## amorphous HfO₂ with 6.7×10¹⁴ OH/cm², reaction O-H* + InCp → O-In* + CpH (InCp = (cyclopentadienyl)indium), 1.19 nm² surface unit cell, gas-phase pressure of 10 Pa
transition-state theory on ωB97M-V//r2SCAN+rVV10 results
remark: r2SCAN+rVV10 missed its lab check on sticking probabilities; one patch of a glass that a learned potential made
activation energy of the reaction from the adsorbed state, from the local Arrhenius slope at 250 °C: 0.98 eV
log10 of the first-order rate constant for reaction of the adsorbed species, in s⁻¹, at 250 °C: 2.5
log10(k_−1/s⁻¹) for the reverse step at 250 °C: 5.4
log10 γ (γ = reaction probability per collision) at 250 °C: -5.2

## bare TiN(100), reaction Ru(tmm)(CO)3 → Ru(tmm)(CO)2* + CO* (Ru(tmm)(CO)3 = tricarbonyl(trimethylenemethane)ruthenium) at a full inhibitor layer of 2,2,6,6-tetramethyl-3,5-heptanedione (enol) (bound by Hthd → C11H19O2* + ½ H2; 1.7 per nm²), 1.78 nm² cell, gas at 10 Pa
transition-state theory on r2SCAN+rVV10 results
remark: not checked against measurements; from a constrained structure, not a true saddle; with estimated vibrations
activation energy of the reaction from the adsorbed state, from the local Arrhenius slope at 250 °C: 0.71 eV
log10 A (s⁻¹), reaction from the adsorbed state, 250 °C: 11.3
log10 of the first-order rate constant for reaction of the adsorbed species, in s⁻¹, at 250 °C: 4.4
log10(k_−1/s⁻¹) for the reverse step at 250 °C: 7.8
log₁₀ of the forward reaction rate per surface site (s⁻¹) at 250 °C, back reaction ignored: -5.1

## bare W(110) slab, reaction Mo(NMe2)4 → C8H23MoN4* + H* (by C-H scission; Mo(NMe2)4 = tetrakis(dimethylamido)molybdenum) at a full inhibitor layer of aniline (bound by aniline → C6H6N* + ½ H2; 2.7 per nm²), 1.48 nm² surface unit cell, gas-phase pressure of 10 Pa
transition-state theory on optB88-vdW//r2SCAN+rVV10 results
remark: not checked against measurements; the inhibitors move aside, over an unknown barrier; with estimated vibrations
activation energy of the reaction from the adsorbed state, from the local Arrhenius slope at 250 °C: 0.96 eV
log10 of the first-order rate constant for reaction of the adsorbed species, in s⁻¹, at 250 °C: -0.6
log10(k_−1/s⁻¹) for the reverse step at 250 °C: 7.3
log10 γ (γ = reaction probability per collision) at 250 °C: -10.8

## amorphous Al₂O₃ at an OH density of 7.2 nm⁻², with the O-Ru(C₅H₅)* product of RuCp2 + O-H* → O-Ru(C₅H₅)* + CpH, reaction Ru(C5H5)* + H2 → RuH(C5H5)* + H* (with that H on an atom that held the fragment), 1.11 nm² surface unit cell, gas-phase pressure of 10 Pa
transition-state theory on ωB97M-V//r2SCAN+rVV10 results
remark: not checked against measurements; a bond of the adsorbed molecule is much longer than in the gas; one patch of a glass that a learned potential made; the slab has a lower form
activation energy of the reaction from the adsorbed state, from the local Arrhenius slope at 250 °C: 1.06 eV
log10 of the first-order rate constant for reaction of the adsorbed species, in s⁻¹, at 250 °C: 3.0
log₁₀ of the forward reaction rate per surface site (s⁻¹) at 250 °C, back reaction ignored: -6.5

## bare Cu(111) slab, reaction [C8H18O3P]* + Ru(tmm)(CO)3 → [C8H18O3P]Ru(tmm)(CO)2* + CO (Ru(tmm)(CO)3 = tricarbonyl(trimethylenemethane)ruthenium) at a full inhibitor layer of octylphosphonic acid (bound by OctPO3H2 → PC8H18O3* + ½ H2; 5.4 per nm²), less one molecule per cell,, 1.48 nm² surface unit cell, gas-phase pressure of 10 Pa
transition-state theory on optB88-vdW//r2SCAN+rVV10 results
remark: not checked against measurements; from a constrained structure, not a true saddle; its electronic state is in doubt; the reference layer relaxed to a lower form; with estimated vibrations
activation energy of the reaction from the adsorbed state, from the local Arrhenius slope at 250 °C: 4.08 eV
log10 of the first-order rate constant for reaction of the adsorbed species, in s⁻¹, at 250 °C: -26.7
log10 γ (γ = reaction probability per collision) at 250 °C: -40.3

## (2×1) oxygen-covered Mo(110) surface (½ ML in threefold sites), reaction MoO2Cl2 → MoO2Cl* + Cl* at a full inhibitor layer of (dimethylamino)trimethylsilane (bound by SiMe3(NMe2) → SiC3H9* + C2H6N*; 1.1 per nm²), less one molecule per cell,, 1.82 nm² surface unit cell, gas-phase pressure of 10 Pa
transition-state theory on r2SCAN+rVV10 results
remark: not checked against measurements; an unconfirmed saddle; with estimated vibrations
activation energy of the reaction from the adsorbed state, from the local Arrhenius slope at 400 °C: 0.37 eV
log10 A (s⁻¹), reaction from the adsorbed state, 400 °C: 13.2
log10 of the first-order rate constant for reaction of the adsorbed species, in s⁻¹, at 400 °C: 10.4
log10(k_−1/s⁻¹) for the reverse step at 400 °C: 11.8
log₁₀ of the forward reaction rate per surface site (s⁻¹) at 400 °C, back reaction ignored: 4.2

## β-Si3N4(0001) with 6.0 OH and 6.0 NH per nm², carrying the product of O-H* + Ru(dmpd)2 → O-Ru(dmpd)* + Hdmpd, reaction Ru(dmpd)* + H2 → RuH* + Hdmpd, 1.50 nm² surface unit cell, gas-phase pressure of 10 Pa
transition-state theory on optB88-vdW//r2SCAN+rVV10 results
remark: not checked against measurements; a spin crossing wasn't calculated; the precursor's own reaction is doubtful; the saddle may be that of another motion; the slab has a lower form
activation energy of the reaction from the adsorbed state, from the local Arrhenius slope at 250 °C: 0.31 eV
log10 of the first-order rate constant for reaction of the adsorbed species, in s⁻¹, at 250 °C: 10.9
log10(k_−1/s⁻¹) for the reverse step at 250 °C: 12.3
log₁₀ of the forward reaction rate per surface site (s⁻¹) at 250 °C, back reaction ignored: 1.2

## amorphous SiO₂ with 4.1×10¹⁴ OH/cm², reaction O-H* + MoCl5 → O-MoCl4* + HCl at a full inhibitor layer of benzoic acid (bound by PhCOOH + OH* → C7H5O2* + H2O; 3.4 per nm²), less one molecule per cell,, 1.45 nm² surface unit cell, gas-phase pressure of 10 Pa
transition-state theory on rev-vdW-DF2//r2SCAN+rVV10 results
remark: not checked against measurements; one patch of a glass that a learned potential made; the slab has a lower form; with estimated vibrations
activation energy of the reaction from the adsorbed state, from the local Arrhenius slope at 400 °C: 1.67 eV
log10 of the first-order rate constant for reaction of the adsorbed species, in s⁻¹, at 400 °C: 0.7
log10(k_−1/s⁻¹) for the reverse step at 400 °C: 8.4
log10 γ (γ = reaction probability per collision) at 400 °C: -9.2